formula, space group, case, functional, remark, result, experiment
hexagonal VTaN₂, "P-6, No. 174", -, r2SCAN meta-GGA, doubtful, density of states within about 0.4 eV of the Fermi level 0.274 states/eV per atom, -
hexagonal YGdN₂, "P-6m2, No. 187", at 15 GPa, DFT (PBEsol), -, largest spin moment on one atom 6.737 μB, -
Sb4GaVSe10, Cm, -, DFT (PBE), -, density 4.901 g/cm³; mean distance to the nearest neighbour 2.498 Å; lattice constant a 7.351 Å; lattice constant b 18.69 Å; lattice constant c 6.895 Å; β of the conventional cell 91.21 °, -
SnTaS₄, -, nanosheet, DFT (PBE), -, mean distance to the nearest neighbour 2.499 Å; height between the outermost atoms 2.880 Å; lattice constant a 3.568 Å; lattice constant b 6.527 Å; mean distance from the S site to its 3 nearest neighbours 2.560 Å, -
rhombohedral CdPbSeTe, "R3m, No. 160", -, vdW-DF, -, formation energy -0.49 eV/atom, -
rhombohedral AgLi₃Ce₂, "R-3m, No. 166", -, MACE-MPA-0 (machine-learned potential), without LO-TO splitting, highest zone-center phonon frequency 402 cm-1, -
Hg2HfSe4, I-4, -, PET-OMAD-S (machine-learned potential), without LO-TO splitting, highest zone-center phonon frequency 228 cm-1, -
trigonal WNbS₂Se₂, "P3m1, No. 156", -0.8% biaxial strain in the (0001) plane, PBE+D3(BJ), -, strain normal to the (0001) plane 0.209 %, -
trigonal Ti₃CN₂, "P-3m1, No. 164", -, GFN1-xTB (tight binding), -, bulk modulus 245 GPa, -
hexagonal molybdenum mononitride (MoN), "P6₃/mmc, No. 194", -3% biaxial strain in the (0001) plane, DFT (PBE), -, calculated band gap 0.00 eV, "unstrained MoN (phase not stated): band gap 0 eV (a metal, no gap)"
Sr2SnRuO6, I4/m, -, r2SCAN meta-GGA, -, largest spin moment on one atom 1.499 μB, -
tetragonal BiPb, "P4/mmm, No. 123", -, LAK, -, density of states within about 0.2 eV of the Fermi level 0.507 states/eV per atom; mean Fermi velocity 10.90 10⁵ m/s, -
hexagonal nickel(IV) oxide (NiO₂), "P6₃/mmc, No. 194", -, DFT-LDA, -, calculated smallest direct gap 1.151 eV, -
In2GaAlS6, P-6m2, at 3 GPa, PET-MAD-S 1.6+D3(BJ) (machine-learned potential), -, volume 20.0 Å³/atom, -
rhombohedral SnCd₂Ag₄In, "R-3m, No. 166", -, DFT-LDA, -, volume 18.7 Å³/atom, -
monoclinic ordered Mg₂Cd₀.₅Zn₀.₅As₂, "Pm, No. 6", -0.5% biaxial strain in the (100) plane, HSE06@PBE, -, calculated smallest direct gap 1.118 eV, -
tetragonal RuTa, -, "+2% biaxial strain in the (110) plane, other dimensions held", PET-OMAD-S (machine-learned potential), -, "energy relative to the unstrained cell 20.67 meV/atom; mean in-plane stress, positive in tension 10.19 GPa", -
monoclinic Al₂ScInO₆, "P2₁/c, No. 14", -, SevenNet-0+D3(BJ) (machine-learned potential), -, bulk modulus 148 GPa, -
rhombohedral iron platinum (FePt), "R-3m, No. 166", -, revPBE, -, density of states within about 0.2 eV of the Fermi level 0.738 states/eV per atom; mean Fermi velocity 4.581 10⁵ m/s; spin polarisation near the Fermi level -49.42 %; largest spin moment on one atom 2.907 μB, "FePt (chemically ordered): ordered moment 2.8 μB (for Fe, neutron diffraction)"
orthorhombic platinum digermanide (PtGe₂), "Pnnm, No. 58", -, DFT (PBE), -, lowest optical phonon at the zone centre (negative if imaginary) 72.40 cm⁻¹, -
trigonal WTa₄CN₄, "P3m1, No. 156", -, PET-OMat-S (machine-learned potential), -, lowest optical phonon at the zone centre (negative if imaginary) 72.09 cm⁻¹, -
Be2Mn, P63/mmc, -, DFT (PBEsol), -, density of states within about 0.4 eV of the Fermi level 0.631 states/eV per atom, -
CdZnO2, P3m1, at 10 GPa, DFT (PBE), -, volume 13.5 Å³/atom, -
In3O4Cl, P4/mmm, -, DFT (PBEsol), -, lattice constant a 3.837 Å; lattice constant c 8.354 Å; density 5.994 g/cm³; mean distance to the nearest neighbour 2.278 Å, -